{"formula": "ruthenium aluminide", "sg": "Pm-3m, cubic", "case": "Ca diffusion via vacancies, substituting for Ru, as a complex with a vacant Ru site", "xc": "PBEsol on r2SCAN geometries", "remark": "not checked against measurements; an upper bound; activation energies built on it missed their lab check", "3D migration barrier [eV]": 2.33, "highest saddle-point energy for solute jumps, relative to the most stable solute–vacancy pair [eV]": 0.84}
{"formula": "rhombohedral perovskite lanthanum aluminate", "case": "As interstitial defect (As_i), μi = μi(pure element) for every species", "xc": "r2SCAN with HSE06 band edges", "remark": "a lower state may be missing; not checked against measurements", "defect formation energy with EF halfway between the VBM and CBM [eV]": 8.67, "defect charge state q (EF at midgap) [e]": 1}
{"formula": "CaF2", "sg": "Fm-3m", "case": "interstitial H next to interstitial H, charge 0, D3d symmetry, local vibrational mode: the highest of 3, mainly a stretch of H-H", "xc": "DFT-r2SCAN", "isotope shift of the harmonic frequency on replacing both H atoms of the defect with D [cm-1]": -1330.8, "harmonic isotopic frequency ratio ω_H/ωD (D substituted at both H sites of the defect)": 1.414}
{"formula": "cubic yttrium oxide", "case": "Hf-F pair (Hf_Y–F_O), charge -1, spin 1/2, on the Y site with 6 O at a mean 2.28 Å, about C1 symmetry, nucleus: Y with 5 O at 2.22 to 2.36 Å and 1 F at 2.32 Å, with the most spin", "xc": "r2SCAN on HSE06 geometries", "remark": "hardly checked against measurements for such a metal; the orbital term is left out, and may be large; the isotropic part lacks core polarization", "isotropic HFCC of ⁸⁹Y [MHz]": -50.3, "A_dip(⁸⁹Y) (A∥ = A_iso + 2A_dip) [MHz]": -2.97}
{"formula": "amorphous 2:1:3 indium-gallium-zinc oxide", "case": "O atom (bonded to 1 In, 1 Ga and 1 Zn; 2.62 Å from the defect) at an O vacancy with one H 3.6 Å away (charge -1; as H on metal; the missing O was bonded to 1 In, 2 Ga and 1 Zn; the metals nearest to the vacant site are Ga at 1.3 Å, In at 1.7 Å, Zn at 2.7 Å, Ga at 3.1 Å and Zn at 3.3 Å)", "xc": "HSE06 on r2SCAN geometries", "remark": "such values missed their lab check; a learned potential made the glass; metals trap two of the electrons, and in HSE06 such forms are almost never as stable as charge +1", "electric quadrupole coupling constant C_Q of the O-17 nucleus [MHz]": 4.78}
{"formula": "aqueous cleavage of the Si-O bond of Si((CH2)3NH2)(OH)2-OSiH3 (a cluster model of a low-k film or a silane's monolayer) by water (helped by H3PO4)", "case": "explicit solvation by 3 further H2O, 1 mol dm⁻³ etchant, by an associative mechanism", "xc": "LC-ωPBE-D3(BJ)/SMD//B3LYP-D4", "remark": "this method missed its lab check", "Gibbs free energy barrier at 25 °C (largest rise from the reactants or any preceding minimum) [kJ/mol]": 64.5, "log10 of the per-bond transition state theory rate in s⁻¹ at 25 °C in 1 M etchant": 1.5}
{"formula": "monoclinic ZrO2", "sg": "P21/c", "case": "Pt on Zr's site, charge +2, spin 1, about C1 symmetry, nucleus: O with 1 Pt at 1.95 Å and 3 Zr at 2.27 to 2.65 Å, 3.02 Å from the atom with the most spin", "xc": "r2SCAN on HSE06 geometries", "remark": "a lower, rearranged state exists; in a test radical the isotropic part was over 25% off the all-electron value", "a_iso(¹⁷O) [MHz]": -16.0, "axial component of the ¹⁷O hyperfine tensor, (A∥ − A_iso)/2 [MHz]": -17.9}
{"formula": "180° DW on (010) in o-HfO2 (Pca21)", "case": "unflipped tetragonal pattern, half-cell-shifted polar layers, under +1.5% (a) and 0% (b) strain orthogonal to the polar axis", "xc": "HSE06 on r2SCAN+rVV10 geometries", "remark": "not checked against measurements", "domain-wall energy [mJ/m²]": 328.4}
{"formula": "C", "sg": "Fd-3m", "case": "S on C's site, net spin 1 μB at charge +1 and 0 μB at charge 0", "xc": "HISS", "remark": "such values missed their lab check", "luminescence band width at 0 K for capture of a hole by the defect with charge 0 [eV]": 0.40}
{"formula": "In-Ga-O in the amorphous phase (In:Ga at. ratio 1:2)", "case": "O atom (bonded to 1 In and 2 Ga; 3.01 Å from the defect) at interstitial H (charge +1; as a hydroxyl; nearest metals Ga at 2.4 Å, In at 2.6 Å, In at 2.7 Å, In at 3.0 Å and Ga at 3.1 Å)", "xc": "DFT-r2SCAN", "remark": "not checked against measurements; a learned potential made the glass; without the cell's charged background, about 0.2 eV higher per unit of positive charge; with the core hole its sign may differ", "ΔEB(O 1s, initial state) with respect to the pristine-film O average [eV]": 0.22, "initial-state O 1s core-level binding energy shift relative to the same atom in the defect-free structure [eV]": 0.06}
{"formula": "CH3 adsorbate on a tetragonal WSi2(112) slab with Si termination and a pre-existing O adlayer of 12.9 atoms nm⁻²", "case": "supercell area of 1.24 nm²", "xc": "rev-vdW-DF2", "remark": "the surface itself rearranges; may include a further rebuilding of the surface", "Bader net charge Q_ads [e]": -0.63, "work function change upon adsorption, ΔΦ [eV]": -0.09, "ω_max of the adsorbate (harmonic) [cm-1]": 3036}
{"formula": "GeSe glass", "case": "reaction Ge-Se + NH3 → Ge-NH2 + H-Se of one molecule with one Ge-Se bond, at one 2.43 Å bond picked for a low transition state, with the attacked Ge bonded to 2 Se and 2 Ge, and the leaving Se to 2 Ge at an angle of 94° to the bond, with the molecule beside it, before it reacts", "xc": "r2SCAN+rVV10", "remark": "a learned potential made the glass", "Ge(attacked)–Se(leaving) distance [angstrom]": 2.44, "separation between the Ge under attack and the incoming molecule's N [angstrom]": 5.09, "interatomic distance between the reacting molecule's N and the migrating H [angstrom]": 1.02, "d(Se_leaving–H_transferred) [angstrom]": 4.42}
{"formula": "adsorbed Co(Me-amd) + adsorbed O → adsorbed Co + adsorbed CH3NC(CH3)(O)NCH3 on an Co(0001) slab", "case": "Me-amd: N,N'-dimethylacetamidinate", "xc": "harmonic transition-state theory on optB88-vdW//rev-vdW-DF2", "remark": "the same calculation in rev-vdW-DF2 missed its lab check on barriers", "log10 of the forward reaction rate per site in s⁻¹ at unit coverages and 200 °C": -5.7, "log10 of the forward reaction rate per site in s⁻¹ at unit coverages and 300 °C": -2.6, "log10 of the forward reaction rate per site in s⁻¹ at unit coverages and 400 °C": -0.3, "lg(k_rev/s⁻¹) at 300 °C, site-normalised, unit coverages": 10.1}
{"formula": "P at the coincidence interface of Cu(111) with Ti(0001)", "case": "one solute atom per 0.66 nm², matched at 4:3 surface cells, rotated by 30°, Ti strained by -0.6% and -0.6%", "xc": "RPBE", "remark": "not checked against measurements; an idealized interface, with no sites tried inside the Ti", "minimum segregation energy over all sites, relative to a substitutional site in bulk Cu (negative if bound) [eV]": -0.66}
{"formula": "Ru(0001), with a quarter layer of O in hcp hollows (2×2)", "case": "band of the rock of CH3 bonded to Si (the highest in wavenumber of 3 such; 3 modes per cell) at the reacting site after the step SiMe3(NMe2) → SiMe3* + NMe2*, 1.0 nm² surface cell", "xc": "r2SCAN+rVV10", "remark": "such values missed their lab check in r2SCAN+rVV10; the product may have lower forms", "intensity-weighted average harmonic wavenumber [cm-1]": 855, "ω_harm (D in place of H) [cm-1]": 713}
{"formula": "Zn at an Nb site in a-Ni60Nb40", "case": "mean across local environments, one per site", "xc": "PBEsol on r2SCAN geometries", "remark": "not checked against measurements; a learned potential made the glass; only 2 sites gave a value", "substitutional formation energy referenced to bulk Zn and bulk Nb [eV]": 0.25}
{"formula": "ferroelectric LiTaO3", "sg": "R3c", "case": "Pd on Li's site", "xc": "DFT-r2SCAN", "nearest-neighbour Pd–O distance, charge state 0 [angstrom]": 2.13, "distance of the Pd atom from the lattice site, charge 0 [angstrom]": 0.12, "nearest-neighbour Pd–O distance, charge state -1 [angstrom]": 2.06, "distance of the Pd atom from the lattice site, charge -1 [angstrom]": 0.74}
{"formula": "4H-silicon carbide", "case": "Ti-As pair (Ti_Si–As_Si), 4H polytype, Si(h) and Si(k) sites, q = 0, S = 1/2, symmetry ~Cs", "xc": "DD-PBE0 on HSE06 geometries", "spin population summed over all As atoms [electrons]": 0.03, "spin population summed over all C atoms [electrons]": 0.11, "spin population summed over all Si atoms [electrons]": 0.11, "spin population summed over all Ti atoms [electrons]": 0.75}
{"formula": "gaseous SnH3Me", "case": "name: trihydrido(methyl)tin", "xc": "G0W0@ωB97X-D3(BJ)//ωB97X-D3(BJ)", "remark": "not checked against measurements", "binding energy of occupied level 2, counted from the highest, with levels of like energy grouped [eV]": 11.6, "binding energy of occupied level 3, counted from the highest, with levels of like energy grouped [eV]": 14.4, "binding energy of occupied level 4, counted from the highest, with levels of like energy grouped [eV]": 16.8, "binding energy of occupied level 5, counted from the highest, with levels of like energy grouped [eV]": 22.5}
{"formula": "Al-site Mo at the Σ11 (113) symmetric grain boundary ([1-10] tilt axis) of L12-type Al3Sc", "case": "solute coverage of one atom per 1.11 nm²", "xc": "DFT-r2SCAN", "remark": "not checked against measurements", "Rice-Wang ΔW_sep per solute, no solute migration to a better surface site after cleavage (< 0 embrittling) [eV]": 0.82, "change in work of separation per unit area (solute left in its as-cleaved position) [J m-2]": 0.12, "surface segregation energy from a substitutional site in bulk Al3Sc, solute left at its as-cleaved site (negative if bound) [eV]": 0.67}
{"formula": "β-Ga2O3", "sg": "C2/m", "case": "Si on Ga's site next to Ti on Ga's site, charge +1, spin 1/2, on the Ga site with 4 O at a mean 1.84 Å and the Ga site with 6 O at a mean 2.00 Å, about Cs symmetry, nucleus: Ga with 6 O at 1.93 to 2.08 Å, 3.07 Å from the atom with the most spin, mean of 2 alike", "xc": "r2SCAN on HSE06 geometries", "nuclear quadrupole coupling constant (NQCC) of gallium-69 [MHz]": -7.03, "net spin within the atom's Voronoi cell [electrons]": 0.011}
{"formula": "In-Ga-O in the amorphous phase (In:Ga at. ratio 1:5)", "case": "O atom (bonded to 1 In and 2 Ga; 3.04 Å from the defect) at an O vacancy (charge 0; the missing O was bonded to 1 In and 2 Ga; nearest metals Ga at 1.4 Å, In at 1.7 Å, Ga at 2.6 Å, Ga at 3.5 Å and Ga at 3.5 Å)", "xc": "DFT-r2SCAN", "remark": "such values missed their lab check; a learned potential made the glass; includes a lasting rearrangement of the glass", "electric quadrupole coupling constant C_Q of the O-17 nucleus [MHz]": 4.65, "electric field gradient asymmetry parameter": 0.42}
{"formula": "the reaction HCHO* → HCO* + H* on Rh(111) precovered with 6.0 Cl per nm²", "case": "1.01 nm² cell", "xc": "harmonic transition-state theory on RPBE//rev-vdW-DF2", "remark": "any barrier to entering the layer is left out", "log10(reaction probability per collision from the gas) at 300 °C, site blocking by the layer ignored": -7.3}
{"formula": "Co impurity at the coincidence interface of (111)-oriented Ir and (0001)-oriented Ti", "case": "1.02 nm² of interface per solute atom, supercell with 16:13 surface cells, rotation angle 13.9°, in-plane strains in Ti of 2.7% and 2.7%", "xc": "DFT-r2SCAN", "remark": "not checked against measurements; an idealized interface, with no sites tried inside the Ti; the interface's composition is only metastable; a lower structure may exist; the conductor would break within itself first", "E_seg^FS, solute from a bulk substitutional site in Ir to the Ir fracture surface (negative = binding) [eV]": -0.29}